| compound | space group | system | method | remark | result |
|---|---|---|---|---|---|
| ordered In0.4Ga0.6N | R3m, No. 160 | - | PET-OMAD-S (machine-learned potential) | - | volume per atom 13.0 A^3/atom |
| Ir6Zn3ZrAl2 | Immm, No. 71 | biaxially strained by +1.5% in the (100) plane | GGA-PBEsol | without LO-TO splitting | highest Γ-point phonon frequency 316 1/cm |